{"compound": "TaW2MoS8", "space_group": "Pmm2", "system": "-2% uniaxial strain along [100]", "method": "r²SCAN+rVV10", "a-axis lattice constant [Å]": 3.153, "unit-cell parameter b [Å]": 12.34, "c-axis length [Å]": 5.603, "ρ [g/cm^3]": 6.866, "average distance from each atom to its closest neighbor [Å]": 2.409, "distance from tungsten to the closest atom in its first coordination shell [Å]": 2.405}
{"compound": "tetragonal InBSb₂", "space_group": "P-4m2", "method": "RPBE", "remark": "doubtful", "DOS within ~0.2 eV of EF [states/eV per atom]": 0.106}